Simulation summary

When a sheet of Cu2WS4 (+2% uniaxial strain in its plane, at right angles to a shortest lattice vector) is calculated with hybrid DFT (HSE06), the calculated band gap is 2.55 eV.

We ran SevenNet-l3i5 (machine-learned potential) on NiIn4 (Ccce) and found that its volume is 23.1 Å³ per atom.

We ran HSE06@PBE on GeSnO2 (Cmc21) (on the lattice of CdSnO2) and found that its calculated band gap is 2.09 eV.

When CdMgC2S6 (R-3) is calculated with DFT (PBE), the mean electron mass is 0.51 electron masses.